Computed values

Compound  System  Functional  Shortest bond from adsorbate Si to surface Ru [Å]  Shortest bond from adsorbate Si to surface Si [Å]  Shortest bond from adsorbate H to surface Ru [Å]  Longest Si-H bond length within the adsorbate [Å]  Si-Cl bond length within the adsorbate [Å]
SiH2Cl adsorbed on Ru/Si-terminated CsCl-type RuSi(110) precovered with 3.1 PF3 per nm²  0.97 nm² of surface per periodic cell  rev-vdW-DF2  2.37  2.90  1.75  1.70  2.09